Computed values

Crystal	Space group	Theory	Result
I₅Ra₄Te	Immm, no. 71	r2SCAN+rVV10	DOS at the Fermi level (SOC included) 0.34 per eV per atom
BiCa₂Sn	P4/mmm, no. 123	r2SCAN+rVV10	DOS at the Fermi level (SOC included) 0.39 per eV per atom
VCo2Pt2	Cmcm	r²SCAN	DOS at the Fermi level (SOC included) 0.64 per eV per atom; cohesive energy including spin-orbit coupling 5.14 eV atom⁻¹
Hf2Nb4C3As3	C2/c	r²SCAN	DOS at the Fermi level (SOC included) 0.25 per eV per atom
IrNi₄Pd	P4/mmm, no. 123	r²SCAN	DOS at the Fermi level (SOC included) 1.41 per eV per atom
TaNiAl	Imma	r²SCAN	DOS at the Fermi level (SOC included) 0.63 per eV per atom; cohesive energy including spin-orbit coupling 5.71 eV atom⁻¹
CoPtW₂	I4/mmm, no. 139	r²SCAN	DOS at the Fermi level (SOC included) 0.56 per eV per atom; cohesive energy including spin-orbit coupling 6.26 eV atom⁻¹
AgP₂Se₆Sn	C2, no. 5	r2SCAN+rVV10	DOS at the Fermi level (SOC included) 0.38 per eV per atom
Sb₂Se₆Sn₃	P3̄, no. 147	r2SCAN+rVV10	DOS at the Fermi level (SOC included) 0.04 per eV per atom
Au₄Ba₂InSi₃	P4̄m2, no. 115	r²SCAN	DOS at the Fermi level (SOC included) 0.42 per eV per atom
La₅PtZn₂	Pbam, no. 55	r²SCAN	DOS at the Fermi level (SOC included) 0.90 per eV per atom; cohesive energy including spin-orbit coupling 3.88 eV atom⁻¹
RbTl2(CO3)2	P-1	r2SCAN+rVV10	DOS at the Fermi level (SOC included) 0.15 per eV per atom
AsAu₃Cs₄	Pmm2, no. 25	r²SCAN	DOS at the Fermi level (SOC included) 0.19 per eV per atom
Au₃Ba₂In₄Zn	P4̄m2, no. 115	r²SCAN	DOS at the Fermi level (SOC included) 0.52 per eV per atom
AuGa	Cmcm, no. 63	r²SCAN	DOS at the Fermi level (SOC included) 0.30 per eV per atom
MgIrCuZn	Pmmm	r²SCAN	DOS at the Fermi level (SOC included) 0.26 per eV per atom; cohesive energy including spin-orbit coupling 3.60 eV atom⁻¹